We ran revPBE+D3(BJ) on CdZnGa4O8 (F-43m) (+3% uniaxial strain along [001]) and found that its theoretical direct gap E<sub>g</sub>,dir is 2.117 eV.

We ran DFT (LDA) on Ag<sub>6</sub>InSn (P4/mmm, #123) (+1% (001) biaxial strain) and found that its cell volume per atom is 17 Å³/atom.

When Ga<sub>3</sub>AlN<sub>4</sub> (Cm, #8) (Cm-ordered, unlike-pair fraction 42%) is calculated with GFN1-xTB (tight binding), the cell volume per atom is 13 Å³/atom.

We ran TASK on TiSiO4 (F-43m) and found that its theoretical energy gap is 5.1 eV.